| Crystal | Symmetry | Case | Functional | Remark | Result |
|---|---|---|---|---|---|
| Au6CoLiMn | Cm | - | DFT (r2SCAN) | - | density of states within about 0.2 eV of the Fermi level 0.329 states/eV per atom; spin polarisation near the Fermi level -21.78 %; largest spin moment on one atom 4.351 μB |
| MoIrCo5Al | Amm2 | -1.5% biaxial strain in the (100) plane | GAM | doubtful: the average over energy may be far from the value at the Fermi level itself, and can even change the other way | density of states within about 0.2 eV of the Fermi level 1.369 states/eV per atom |
| AsSe4Y5 | Immm | - | DFT (r2SCAN) | - | density of states within about 0.2 eV of the Fermi level 0.439 states/eV per atom |
| FeCo3Ni4 | Immm | +0.8% biaxial strain in the (100) plane | DFT (r2SCAN) | - | density of states within about 0.2 eV of the Fermi level 0.797 states/eV per atom; spin polarisation near the Fermi level -65.72 %; largest spin moment on one atom 2.959 μB; energy relative to the unstrained cell 0.910 meV/atom; mean in-plane stress, positive in tension 1.607 GPa |
| Ag3AuPd4Pt | Imm2 | sheared by +1.12% between the [001] and [100] axes | DFT (PBEsol) | - | density of states within about 0.2 eV of the Fermi level 0.563 states/eV per atom; energy relative to the unstrained cell 0.520 meV/atom; shear stress 0.943 GPa |
| CCd2Ti6 | Fm-3m | at the lattice parameters of Ti6Al2C | DFT (PBEsol) | - | density of states within about 0.2 eV of the Fermi level 1.353 states/eV per atom |
| S4Se2Ti2W | P-6m2 | - | r²SCAN+D3(BJ) | - | density of states within about 0.2 eV of the Fermi level 0.389 states/eV per atom |
| Mo2ReS4Se2 | Cm | at p = 1 GPa | rev-vdW-DF2 | - | density of states within about 0.2 eV of the Fermi level 0.559 states/eV per atom |
| TaNb3Ru2Si4 | Cm | - | hybrid DFT (HSE06) | - | density of states within about 0.2 eV of the Fermi level 0.453 states/eV per atom |
| L12 Pd3Ti | Pm-3m | -3.6% strain along [111], no Poisson relaxation | hybrid DFT (HSE06) | - | density of states within about 0.2 eV of the Fermi level 0.239 states/eV per atom; mean Fermi velocity 4.054 10⁵ m/s; energy relative to the unstrained cell 23.98 meV/atom; uniaxial stress, positive in tension -14.69 GPa |
| CIn2Mo2 | P63/mmc | - | DFT (PBEsol) | - | density of states within about 0.2 eV of the Fermi level 0.504 states/eV per atom |
| Ni2SnV | P21/m | - | DFT (PBEsol) | - | density of states within about 0.2 eV of the Fermi level 0.748 states/eV per atom |
| HfPtTe4 | C2/m | - | HSE06+D3(BJ) | - | density of states within about 0.2 eV of the Fermi level 0.132 states/eV per atom |
| ordered AlP0.5As0.5 | P4/mmm | - | vdW-DF3-opt2 | - | density of states within about 0.2 eV of the Fermi level 0.370 states/eV per atom; mean Fermi velocity 5.437 10⁵ m/s |
| LaCr2Ga2 | I4/mmm | - | DFT (r2SCAN) | - | density of states within about 0.2 eV of the Fermi level 0.782 states/eV per atom; largest spin moment on one atom 3.503 μB |
| Au6PdSn | I4/mmm | - | LDA (VWN) | - | density of states within about 0.2 eV of the Fermi level 0.270 states/eV per atom |
| FeS2Se2W | C2/m | at the lattice parameters of SnWS2Se2 | hybrid DFT (HSE06) | - | density of states within about 0.2 eV of the Fermi level 0.258 states/eV per atom; largest spin moment on one atom 3.390 μB |
| AgZnZr6 | Pm-3 | - | OFR2 | - | density of states within about 0.2 eV of the Fermi level 1.158 states/eV per atom |
| BaCoCu2 | R-3m | - | v2-sregTM | - | density of states within about 0.2 eV of the Fermi level 1.282 states/eV per atom; mean Fermi velocity 1.690 10⁵ m/s; spin polarisation near the Fermi level -60.02 %; largest spin moment on one atom 1.536 μB |
| Sr4AgCu3 | Pmm2 | +1% uniaxial strain along [100], other dimensions held | DFT (r2SCAN) | - | density of states within about 0.2 eV of the Fermi level 0.541 states/eV per atom; energy relative to the unstrained cell 0.204 meV/atom; uniaxial stress, positive in tension 0.423 GPa |
| PPbZr2 | P63/mmc | -1.5% (10-10) biaxial strain, out-of-plane dimension fixed | DFT (PBEsol) | doubtful: the average over energy may be far from the value at the Fermi level itself, and can even change the other way | density of states within about 0.2 eV of the Fermi level 0.681 states/eV per atom |
| Te3Se4 | C2/m | at 4.5 GPa | r²SCAN+D3(BJ) | - | density of states within about 0.2 eV of the Fermi level 0.232 states/eV per atom |
| Cl4FNa2Ti | P4/mmm | - | DFT (PBEsol) | - | density of states within about 0.2 eV of the Fermi level 0.549 states/eV per atom; spin polarisation near the Fermi level 100 %; largest spin moment on one atom 0.863 μB |
| Co4Ga2MgV | P4/mmm | - | AM05 | - | density of states within about 0.2 eV of the Fermi level 0.962 states/eV per atom; spin polarisation near the Fermi level 17.96 %; largest spin moment on one atom 0.118 μB |